DFT results

r2SCAN gives orthorhombic CsScInF7 [Pmma] a density of 4.60 g/cm³, an energy above competing phases of 9 meV/atom and a cohesive energy of 4.80 eV/atom. r2SCAN predicts that UIn3 [I4/mmm] has a density of 9.38 g/cm³, a cohesive energy of 3.33 eV/atom and a states at Fermi level of 0.594 per eV per atom. r2SCAN+rVV10 predicts that monoclinic Ba2InN [P21/m] has a density of 5.81 g/cm³, an energy above competing phases of 57 meV/atom, a cohesive energy of 3.58 eV/atom and a states at Fermi level of 0.42 per eV per atom. r2SCAN predicts that orthorhombic ordered Ba0.5Ca0.5O [Pnma] has a density of 4.94 g/cm³, an energy above competing phases of 59 meV/atom and a cohesive energy of 5.38 eV/atom.